Computed values

rhombohedral perovskite AlBiO$_{3}$ was studied in DFT (PBE), where its formation energy equals -2.05 eV/atom.